First-principles data

formula; system; method; remark; log₁₀ of the Arrhenius prefactor for the surface reaction starting from the adsorbed state, in s⁻¹, at 250 °C; log10(k/s⁻¹) from the adsorbed state at 250 °C
methylated amorphous SiO2 as a model for SiOCH, with 2.8 Si–CH3 nm⁻² and 1.4 OH nm⁻²; reaction HCOOH → CH2O2(CH3)* (in which the surface's Si-C bond parts, with what it took from the surface in brackets), 1.45 nm² cell, gas at 10 Pa; transition-state theory on r²SCAN+rVV10; "this method missed its lab check on sticking probabilities; one patch of a glass that a learned potential made; the slab may have a lower form; with estimated vibrations"; 11.4; -18.3
W(110) (clean surface); "reaction [C3H7O]* + HfCp(NMe2)3 → NMe2* + [C3H7O]Hf(C5H5)(NMe2)2 (HfCp(NMe2)3 = (cyclopentadienyl)tris(dimethylamido)hafnium) at a full inhibitor layer of isopropanol (bound by iPrOH → C3H7O* + ½ H2; 4.0 per nm²), 1.48 nm² cell, gas at 10 Pa"; transition-state theory on r²SCAN+rVV10; "not checked against measurements; a structure isn't fully relaxed; an inhibitor lifts off the surface, over an unknown barrier; an upper limit; from a constrained structure, not a true saddle; the true top may be higher; with estimated vibrations"; 8.2; -15.8